Computed values

## Y6RhTe2 in P31m, S substituting for Te, 1 in 6
r2SCAN results
ΔE_sub: -0.1 eV

## In3GeO6 in Cmc2_1, neutral antisite germanium on the indium sublattice (Ge_In) (5-fold site), simulation box of 40 atoms
PBEsol results
N(E) within ~0.4 eV of EF: 0.086 states/eV per atom

## CaAg2Cu9 in C2/m, neutral vacancy on the silver sublattice (V_Ag), relative to the pure elements, supercell of 36 atoms
HSE06 results
remark: doubtful: it includes the strain energy of another functional's geometry
formation energy E_f: 1.3 eV

## SrPS4 in P-1, (110) slab, 10.8 Å thick film
PBEsol results
electron affinity χ: 3.8 eV

## Mg2La3In4 in C2/m, (010) slab, 9.9 Å thick film
PBEsol results
E_surf: 1.0 J m⁻²

## YSc2Pd4In in R-3m, yttrium-site gadolinium (Gd_Y), on 1 of 4 sublattice sites
r2SCAN results
N(E) within ~0.4 eV of EF: 0.562 states/eV per atom
spin polarization P close to the Fermi level: 0.39 %
net spin magnetization integrated over the cell: 7.457 μB
maximum site-projected spin moment: 7.105 μB

## CoNi2Al2, (001) slab, roughly 7 angstroms thick, using the ordered phase's crystallographic axes, outermost nickel atoms replaced by copper
HSE06 results
net spin moment: 0.1 μB per atom

## In3AlGa3P2As5 in Cm
r2SCAN results
longitudinal acoustic velocity (polycrystalline average): 4.956 km s⁻¹
S-wave velocity of the polycrystalline material: 2.830 km s⁻¹
θD from the mean sound velocity: 323.0 K

## Y3PdAl3Si2 in P-62m
r2SCAN results
N(E) within ~0.2 eV of EF: 0.372 states/eV per atom

## manganese dioxide in Fd-3m, neutral vacancy on the manganese sublattice (V_Mn), simulation box of 24 atoms
LDA results
remark: not the ground state
net spin magnetization integrated over the cell: 17 μB
maximum site-projected spin moment: 2.874 μB

## Bi5SbS4Te5 in Cm
PET-OMat-S+D3(BJ) (machine-learned potential) results
average volume per atom: 30 Å3/atom

## TaMoTe4, tellurium-site iodine (I_Te) (site 2 of 4) in a sheet, on 1 of 24 sublattice sites
r2SCAN results
remark: doubtful
work function φ: 4.9 eV

## YGa3Al2 in P-3m1, neutral vacancy on the gallium sublattice (V_Ga) (14-fold site), simulation box of 36 atoms
HSE06 results
N(E) within ~0.4 eV of EF: 0.298 states/eV per atom

## MgRuIrGe in F-43m
PBEsol results
formation energy per atom: -0.3 eV/atom

## La2CoAlO6 in R-3, (11-20) slab, 5.4 Å thick film
r2SCAN results
maximum site-projected spin moment: 2.905 μB

## K4AsP3H4 in P1
r2SCAN results
effective mass of electrons: 0.49 m0